Simulation summary

Formula; Symmetry; Theory; Energy of formation [eV/atom]
Sn3O4 (tritin tetroxide); P21/c, monoclinic; DFT-r2SCAN; -1.59
Rh5AuZn4; P4/mmm; DFT-r2SCAN; -0.28
Li3Ba3Cu2P2; R3m; DFT-r2SCAN; -0.63
TbTc2Si2; I4/mmm; DFT-r2SCAN; -0.67
HgMoO4 (mercury(II) molybdate); C2/c, monoclinic; DFT-r2SCAN; -1.58
Ti2Cd3; P-3m1; r2SCAN+rVV10; 0.02
Pt2PdCs2S4; Cmcm, orthorhombic; r2SCAN+rVV10; -0.89
n = 2 Ruddlesden–Popper Ti2Sr3O7; -; DFT-r2SCAN; -3.41